Simulation summary

formula  functional  298 K reaction enthalpy [eV]
reaction RuOF4(g) + 2 N2H4(g) → Ru(s) + NHNH(g) + N2(g) + H2O(g) + 4 HF(g)  CCSD(T) with measured sublimation enthalpies  -6.42